Simulation summary

Task: estimate the PET-MAD-S 1.6 (machine-learned potential) result for Sn4C3Ge (I-42m).
Answer: frequency of the lowest Γ-point optical mode (negative values denote imaginary frequencies) 92.80 cm-1

Task: estimate the r²SCAN result for trigonal CGe<sub>6</sub>Si (P3m1).
Answer: DOS within ~0.2 eV of E<sub>F</sub> 0.074 states/eV per atom

Task: estimate the r²SCAN result for orthorhombic ordered Ba<sub>0.5</sub>Sr<sub>0.5</sub>CuCrAs<sub>2</sub> (C222).
Answer: ΔE<sub>f</sub> -0.70 eV atom⁻¹

Task: estimate the SG4 result for RuPdSi2 (P4/mmm).
Answer: ΔE<sub>f</sub> -0.54 eV atom⁻¹

Q: What does MS2 give for rhombohedral ScGeSbS<sub>4</sub> (R3m)?
A: The theoretical lowest direct bandgap is 0.615 eV.

Q: What does GW (G₀W₀@r2SCAN) give for orthorhombic-II HfO<sub>2</sub> (+1.2% biaxial strain in the (001) plane)?
A: The theoretical lowest direct bandgap is 4.917 eV.
Experiment gives unstrained HfO2 (phase not stated) a smallest direct gap of 5.9 eV.

Q: What does PET-OMat-S (machine-learned potential) give for monoclinic ordered Cd<sub>0.5</sub>Hg<sub>0.5</sub>S<sub>0.5</sub>Te<sub>0.5</sub> (Cm)?
A: The volume per atom is 31.3 A^3/atom.

Q: What does CAM-B3LYP give for rhombohedral LuScB<sub>2</sub>O<sub>6</sub> (R-3) (-0.5% uniaxial strain along [0001])?
A: The volume per atom is 10.7 A^3/atom.

Task: estimate the SG4 result for MgAl2O4 (Cmcm).
Answer: theoretical electronic band gap 5.04 eV

Q: What does r2SCAN+D4 give for tetragonal Be<sub>2</sub>CuGaS<sub>4</sub> (I-42m)?
A: The frequency of the lowest Γ-point optical mode (negative values denote imaginary frequencies) is 127.7 cm-1, the ⟨ε<sub>∞</sub>⟩ is 6.008, the static refractive index n(0) averaged over directions is 2.451 and the Δn (n<sub>e</sub> − n<sub>o</sub>) is 0.022.

Task: estimate the PET-OMat-S (machine-learned potential) result for monoclinic ordered CdGeAs<sub>0.5</sub>P<sub>1.5</sub> (C2) (+2% uniaxial strain along [100], other dimensions held) (remark: without LO-TO splitting).
Answer: highest Γ-point phonon frequency 338 cm-1

Task: estimate the r²SCAN result for rhombohedral ordered Zn<sub>0.5</sub>Hg<sub>0.5</sub>PbO<sub>3</sub> (R3) (remark: without LO-TO splitting).
Answer: highest Γ-point phonon frequency 575 cm-1

Q: What does DFT-LDA give for Sn2SeTe (R-3m)?
A: The theoretical electronic band gap is 0.00 eV.

Task: estimate the GGA-PBEsol result for rhombohedral NaP<sub>3</sub> (R-3m).
Answer: frequency of the lowest Γ-point optical mode (negative values denote imaginary frequencies) 53.25 cm-1

Q: What does GGA-PBEsol give for monoclinic RbAlTe<sub>2</sub> (C2/c)?
A: The CBM effective mass is 0.76 mₑ.

Q: What does rVV10 give for monoclinic Sc<sub>3</sub>AsS<sub>2</sub>Se<sub>4</sub> (Cm)?
A: The volume per atom is 23.4 A^3/atom.